Calculated properties

Formula, Case, Theory, Remark, "Segregation energy at the most stable site, relative to an interstitial site in bulk Si (negative = favorable segregation) [eV]"
interstitial H at the Σ9 (221)[1-10] symmetric tilt grain boundary in diamond-cubic Si, "in charge state -1, with 1.33 nm² of boundary area per solute atom", DD-PBE0, "not checked against measurements; no finite-size charge correction; its zero is rough, as the thin grains aren't like the bulk", -0.19